DFT results

## amorphous In-Ga-Zn oxide (In:Ga:Zn = 3:2:1), H atom (neighbours In at 1.75 Å (which has 4 O); nearest O at 2.40 and 2.60 Å) at interstitial H (charge -1; as H on metal; nearest metals In at 1.8 Å, Ga at 2.5 Å, Zn at 2.7 Å, In at 3.0 Å and Ga at 3.1 Å)
HSE06 on r2SCAN geometries results
remark: such values missed their lab check, which had only other elements; a learned potential made the glass; usually not the lowest form at this charge
²H quadrupole coupling constant C_Q: 0.054 MHz
quadrupole asymmetry parameter η: 0.10

## amorphous oxide with a metal composition of In:Ga:Zn = 1:3:2, H atom (neighbours Ga at 1.67 Å (which has 3 O), Ga at 1.85 Å (3 O); nearest O at 2.69 and 2.70 Å) at an O vacancy holding one H (charge +1; as H on metal; the missing O was bonded to 2 Ga and 1 Zn; nearest metals Ga at 1.8 Å, Ga at 1.9 Å, Zn at 2.2 Å, Ga at 2.9 Å and Zn at 3.4 Å)
LAK on r2SCAN geometries results
remark: such values missed their lab check, which had only other elements; a learned potential made the glass
²H quadrupole coupling constant C_Q: 0.076 MHz
quadrupole asymmetry parameter η: 0.16

## amorphous oxide with a metal composition of In:Ga:Zn = 2:1:3, H atom (of a hydroxyl; nearest O at 0.975 and 2.30 Å; its O has Ga at 1.98 Å (which has 4 O), Zn at 2.25 Å (5 O), In at 2.29 Å (6 O)) at interstitial H (charge +1; as a hydroxyl; nearest metals Ga at 2.4 Å, Zn at 2.6 Å, Zn at 2.7 Å, In at 2.7 Å and Ga at 3.0 Å)
LAK on r2SCAN geometries results
remark: such values missed their lab check, which had only other elements; a learned potential made the glass
²H quadrupole coupling constant C_Q: 0.272 MHz
quadrupole asymmetry parameter η: 0.06

## indium gallium oxide (amorphous, 1 In per 5 Ga), H atom (neighbours Ga at 1.54 Å (which has 4 O); nearest O at 2.47 and 2.50 Å) at interstitial H (charge -1; as H on metal; nearest metals Ga at 1.5 Å, Ga at 2.3 Å, Ga at 2.9 Å, Ga at 3.3 Å and In at 3.4 Å)
r2SCAN results
remark: such values missed their lab check, which had only other elements; a learned potential made the glass; usually not the lowest form at this charge
²H quadrupole coupling constant C_Q: 0.087 MHz
quadrupole asymmetry parameter η: 0.12

## amorphous oxide with a metal composition of In:Ga:Zn = 1:1:4, H atom (neighbours Ga at 1.61 Å (which has 3 O), Zn at 1.80 Å (3 O); nearest O at 2.78 and 2.81 Å) at an O vacancy holding one H (charge -1; as H on metal; the missing O was bonded to 1 In, 1 Ga and 2 Zn; nearest metals Ga at 1.9 Å, Zn at 2.1 Å, In at 2.4 Å, Zn at 2.6 Å and In at 3.3 Å)
LAK on r2SCAN geometries results
remark: such values missed their lab check, which had only other elements; a learned potential made the glass; it may ionize in a larger cell; metals trap two of the electrons, and in HSE06 such forms are almost never as stable as charge +1
²H quadrupole coupling constant C_Q: 0.072 MHz
quadrupole asymmetry parameter η: 0.33

## amorphous In-Ga-Zn oxide (In:Ga:Zn = 2:3:1), H atom (of a hydroxyl; nearest O at 0.968 and 2.14 Å; its O has Zn at 2.05 Å (which has 4 O), In at 2.16 Å (4 O)) at interstitial H (charge -1; as a hydroxyl; nearest metals Zn at 2.4 Å, Zn at 2.5 Å, In at 2.6 Å, Ga at 2.9 Å and Ga at 3.3 Å)
HSE06 on r2SCAN geometries results
remark: such values missed their lab check, which had only other elements; a learned potential made the glass; metals trap two of the electrons, and in HSE06 such forms are almost never as stable as charge +1; includes a lasting rearrangement of the glass
²H quadrupole coupling constant C_Q: 0.296 MHz
quadrupole asymmetry parameter η: 0.02

## amorphous oxide with a metal composition of In:Ga:Zn = 1:2:1, H atom (neighbours Ga at 1.59 Å (which has 4 O), Zn at 1.93 Å (3 O); nearest O at 2.69 and 2.77 Å) at an O vacancy holding one H (charge -1; as H on metal; the missing O was bonded to 1 In, 1 Ga and 1 Zn; nearest metals In at 1.6 Å, Zn at 1.9 Å, Ga at 2.1 Å, Ga at 3.1 Å and Ga at 3.3 Å)
r2SCAN results
remark: such values missed their lab check, which had only other elements; a learned potential made the glass; it may ionize in a larger cell; metals trap two of the electrons, and in HSE06 such forms are almost never as stable as charge +1; includes a lasting rearrangement of the glass
²H quadrupole coupling constant C_Q: 0.073 MHz
quadrupole asymmetry parameter η: 0.17

## amorphous In-Ga-Zn oxide (In:Ga:Zn = 10:1:1), H atom (of a hydroxyl; nearest O at 0.976 and 2.02 Å; its O has In at 2.20 Å (which has 4 O), Zn at 2.30 Å (5 O), In at 2.37 Å (6 O)) at interstitial H (charge -1; as a hydroxyl; nearest metals Ga at 2.7 Å, Zn at 2.7 Å, In at 2.8 Å, In at 3.0 Å and In at 3.2 Å)
LAK on r2SCAN geometries results
remark: such values missed their lab check, which had only other elements; a learned potential made the glass; it may ionize in a larger cell; metals trap two of the electrons, and in HSE06 such forms are almost never as stable as charge +1; includes a lasting rearrangement of the glass
²H quadrupole coupling constant C_Q: 0.265 MHz
quadrupole asymmetry parameter η: 0.02